Calculated properties

orthorhombic rubidium copper zirconium sulfide (RbCuZrS3) (Cmcm, No. 63) was studied in MS2, where its V/N equals 22.5 Å³ per atom.